Calculated properties

With DFT (r2SCAN), we obtain for Co8Ni23Sn in P4/mmm a crystallographic density D_x of 9.22 g/cc, an energy above the convex hull of competing phases of 62 meV/atom, a crystal binding energy relative to isolated atoms of 4.60 eV atom⁻¹ and a total density of states (TDOS) at E_F of 1.14 per eV per atom.
With HSE06 with spin-orbit coupling where it matters, at 300 K, we obtain for SnSb₁₂O₂₀ in I23, no. 197 a HSE06 electron DOS mass of 0.62 m₀.